Computed values

SnSe, doped with 10^19.95 cm⁻³ Na, grown at 570 °C with anion share 1 / VASP (PBEsol with hybrid band edges) / log10 of the hole concentration in cm⁻³: 19.95 / log₁₀ of the solute saturation concentration in cm⁻³: 20.21 / μ − μ_sat: -0.105 eV